Calculated properties

Crystal	Space group	System	Method	Remark	Result
monoclinic lanthanum orthoniobate	-	Re_{Nb} defect, 1/4 substitution	r2SCAN	-	substitutional energy 5.3 eV
Fr2TaOCl5	I4mm	Te substituting for Cl (site 2 of 2), 1 in 20	r2SCAN	-	total spin magnetic moment of the cell 1 μ_B; largest local magnetic moment (spin contribution) 0.529 μ_B
monoclinic Sn4HgSe5	C2/m	-	MACE-MPA-0 (machine-learned potential)	-	bulk elastic modulus 47 GPa
Ta2Ru	Cmcm	neutral Ta vacancy (next to 6 Ru and 8 Ta), 36-atom cell, Ru-rich	r2SCAN+SOC	doubtful: it includes the strain energy of another functional's geometry	defect formation energy 1.6 eV
monoclinic Hg8Zn4Se6TeS5	Cm	-	PET-MAD-S 1.6 (machine-learned potential)	-	bulk elastic modulus 52 GPa
Zr4CoNi	I422	-	PBEsol	-	atomic volume 18 Å^3/atom
orthorhombic VNbO4	Pmma	neutral interstitial vanadium, pure-element reservoirs, 24-atom supercell	HSE06	doubtful: it includes the strain energy of another functional's geometry	defect formation energy 0.8 eV
tetragonal Ag9Ga2Sn	P4/mmm	-	PBEsol	doubtful	electronic density of states near the Fermi level (within about 0.4 eV) 0.335 states/eV per atom
tetragonal UAsTe	P4/nmm	Bi_{Te} defect, 1/8 substitution	PET-OMat-S (machine-learned potential)	-	substitutional energy 1.5 eV
tetragonal La5Ag3(110) surface	P4/mmm	film 13.3 angstroms in thickness	vdW-DF2	-	electronic density of states near the Fermi level (within about 0.2 eV) 1.255 states/eV per atom
trigonal TaNbC	P3m1	-	r2SCAN	-	E_form -0.7 eV per atom
monoclinic Hf2TiN2	C2/m	-	PBEsol	-	computed VBM–CBM gap 0.0 eV
NbRh2Pt	P4/mmm	neutral Rh-on-Nb antisite, 32-atom cell	HSE12	-	electronic density of states near the Fermi level (within about 0.4 eV) 0.505 states/eV per atom
triclinic K2SnSe3	P-1	neutral Sn_{i} defect, simulation box of 36 atoms	N12-SX	-	computed largest gap near E_F 1.976 eV; computed energy of the lowest unoccupied state relative to the highest occupied state 1.976 eV
SrScAs	I4/mmm	(100) surface, 6.6 Å film	HSE06	-	electronic density of states near the Fermi level (within about 0.2 eV) 0.626 states/eV per atom
monoclinic Sn6Ge3Si5	Cm	Al_{Sn} defect (site 3 of 6), 1/18 substitution	r2SCAN	-	substitutional energy -0.1 eV